Calculated properties

Task: estimate the transition-state theory on ωB97M-V//r²SCAN+rVV10 result for Mo(CO)6 adsorbed on a full inhibitor layer of 2,2,6,6-tetramethyl-3,5-heptanedione (enol) (bound by Hthd + OH* → C11H19O2* + H2O; 1.4 per nm²) on a-SiO2 slab with 4.1 surface OH per nm² (cell footprint 1.45 nm²) (remark: not checked against measurements; one patch of a glass that a learned potential made; the reference layer relaxed to a lower form; the slab has a lower form; with estimated vibrations).
Answer: Arrhenius activation energy of molecular desorption (250 °C) 0.53 eV, log10 of the rate constant of molecular desorption in s⁻¹ (150 °C) 10.0, log10 of the rate constant of molecular desorption in s⁻¹ (250 °C) 11.3 and log10 of the rate constant of molecular desorption in s⁻¹ (350 °C) 12.1